Crystal  Space group  Case  Functional  Remark  Result
intermediate in the aqueous cleavage of the Si-B bond of SiH2(OH)-BH3⁻ (a cluster model of boron-doped silicon) by OH⁻ with N(CH3)4⁺  -  3 further explicit waters, etchant at 1 mol/L, its parts already together, direct path with no adduct; at this point: with the bond whole  B3LYP-D4/C-PCM  -  Si-B bond distance (bond to the leaving group) 2.415 Å
amorphous oxide with a metal composition of In:Ga:Zn = 3:2:1  -  O atom (bonded to 2 In, 1 Ga and 1 Zn; 3.49 Å from the defect) at an O vacancy with one H 2.3 Å away (charge -1; as H on metal; the missing O was bonded to 2 In and 2 Ga; the metals nearest to the vacant site are In at 1.8 Å, Ga at 2.2 Å, In at 2.4 Å, Ga at 2.4 Å and In at 2.8 Å)  LAK on r²SCAN geometries  such values missed their lab check; a learned potential made the glass; metals trap two of the electrons, and in HSE06 such forms are almost never as stable as charge +1; the sign means little, as η is near 1  oxygen-17 quadrupolar coupling C_Q 2.14 MHz
BH2 adsorbed on Mo(321) precovered with 10.8 F per nm²  -  1.11 nm² cell  r²SCAN+rVV10//rev-vdW-DF2  the same calculation in rev-vdW-DF2 missed its lab check on clean surfaces  formation energy referenced to gas-phase BH3 and H2 -1.47 eV; change in adsorption energy relative to the clean surface (positive = weaker binding) 1.49 eV
amorphous ternary oxide containing indium and gallium in a mole ratio of 3 to 1  -  Ga atom (bonded to 4 O; 2.26 Å from the defect) at an O vacancy (charge +2; the missing O was bonded to 2 In and 1 Ga; nearest metals Ga at 2.3 Å, In at 2.5 Å, In at 2.5 Å, Ga at 2.6 Å and In at 2.9 Å)  HSE06 on r²SCAN geometries  such values missed their lab check; a learned potential made the glass  ⁷¹Ga quadrupole coupling C_Q (eQV_zz/h) 17.9 MHz
HCl* → Cl* + H* step on Si-terminated PtSi(011) (axis convention b < a < c) carrying a preadsorbed fluorine density of 10.1 per nm²  -  periodic surface cell of 1.58 square nanometres  rev-vdW-DF2  the layer has a lower arrangement that the search missed; the barrier may be far too high, as the path may not begin at the reactant's lowest pose; the surface itself rearranges; counts from the reactant's rearranged layer; the top may be too high, as its layer is in a higher form than the reactant's; may include a further rebuilding of the surface; the saddle is mainly another motion than the bond's breaking  Cl-H bond length in the transition state (breaking bond) 1.32 Å; imaginary frequency of the transition state (magnitude, rigid slab) 131 cm^-1; net Bader charge of the adsorbate at the transition state 0.06 e; zero-point energy correction to the forward activation energy 0.00 eV
second transition state in the aqueous oxidation of the Si-As bond of SiH2(OH)-AsH2 (a cluster model of arsenic-doped silicon) by H2O2 with NH3  -  3 further explicit waters, etchant at 1 mol/L, its parts already together, multistep oxidation; at this point: As-O forms, Si-As breaks, O-O breaks and H transfer  B3LYP-D4/C-PCM  -  Si-As bond distance (bond to the leaving group) 2.605 Å; magnitude of the imaginary vibrational frequency 409 cm^-1
c-BN  -  substitutional Zr on the B site, electrically neutral, paramagnetic with 1 unpaired e⁻  HSE06 hybrid DFT  from a small supercell, whose images affect the defect strongly; the force constants are rough  k_stretch(Zr–N) for the 2 nearest N atoms 30.1 eV/Å²; spring constant for stretching between zirconium and the 3rd to 4th closest nitrogen atoms 24.8 eV/Å²
Ta  Im-3m, no. 229  substitutional Bi impurity  PBEsol on r²SCAN geometries  not checked against measurements  heat of solution of Bi from bulk bismuth 0.84 eV
B diffusion in bulk fcc Ir  -  -  RPBE  the same calculation in r2SCAN missed its lab check  relative energy of substitutional B, referenced to the most stable B state there 0.68 eV; interstitial B energy relative to the most stable B site there 0.00 eV
MgAl2O4 spinel  -  interstitial Ru atom  DD-RSH-CAM  a lower state may be missing; the carriers may be the host's own; a charge may not be stable; this method missed its lab check  maximum stable charge state 5 e
amorphous Ga2O3  -  O atom (bonded to 3 Ga; 2.65 Å from the defect) at an O vacancy (charge +2; the missing O was bonded to 4 Ga; nearest metals Ga at 2.1 Å, Ga at 2.1 Å, Ga at 2.3 Å, Ga at 2.4 Å and Ga at 3.1 Å)  r2SCAN meta-GGA  such values missed their lab check; a learned potential made the glass  oxygen-17 quadrupolar coupling C_Q 6.04 MHz; EFG tensor asymmetry 0.27
Lu-doped polar orthorhombic HfO2 (Pca2₁) with Lu on 6.25% of cation sites and charge-compensating vacancies on 1.56% of O sites  -  (001) epitaxial film, 0% biaxial strain, alloy modeled by one Hf30Lu2O63 SQS, polarization reversal of 32 formula units along the lowest path found without constraints  GGA-PBEsol  not checked against measurements; the path passes a structure below both polar states  ferroelectric switching barrier 30.8 meV per formula unit
rhombohedral LaAlO3  -  defect pair of substitutional Si on the Al site and an interstitial H atom, charge 0, C1 symmetry, local vibrational mode: the 2nd highest of 3  r2SCAN meta-GGA  may depend on the cell's size and k-points  mode kinetic energy fraction on the defect H 0.95; mode kinetic energy fraction on O at 1.99 Å from the defect's H 0.03; angle between the c axis and the displacement of the defect H atom 68 degrees
amorphous SiOₓ with x = 1.75 (modelled as Si40O70)  -  reaction Si-O + HBr → Si-Br + H-O of one molecule with one Si-O bond, at one 1.65 Å bond picked for a low transition state, with the attacked Si bonded to 3 O and 1 Si, and the leaving O to 2 Si at an angle of 135° to the bond  r²SCAN+rVV10  barely checked against measurements; the glass is a bond-switching model; probably about 0.2 eV too low, to judge by coupled cluster on molecules  TS energy (relative to the isolated molecule and bare glass) 0.30 eV; activation energy relative to the molecule's lowest-energy state next to the bond 0.48 eV
3C-SiC  -  substitutional Mg on the Si site, 3C polytype, charge -1, spin 1/2, about C3v symmetry, nucleus: Si with 4 C at 1.88 to 1.89 Å, 4.59 Å from the atom with the most spin, mean of 3 alike  PBEsol on HSE06 geometries  the isotropic part lacks core polarization  ²⁹Si isotropic hyperfine coupling constant -1.73 MHz; axial component b of the ²⁹Si hyperfine tensor (A∥ = a + 2b) -1.19 MHz
inward transport of sulfur atoms at the (0001)-oriented titanium surface  -  1.9 sulfur atoms nm⁻², surface to subsurface (depth ≤ 2.15 Å), most stable site in each region  BEEF-vdW + harmonic transition-state theory on rescaled rev-vdW-DF2 geometries and vibrations  not checked against measurements; magnetic, but relaxed without spin; a whole plane shifted sideways, so it may depend on the slab's size; rough, as the saddle is mainly a motion of other atoms  log₁₀ k (T = 200 °C, k in s⁻¹) -6.4; log₁₀ k (T = 300 °C, k in s⁻¹) -3.1; log₁₀ k (T = 400 °C, k in s⁻¹) -0.8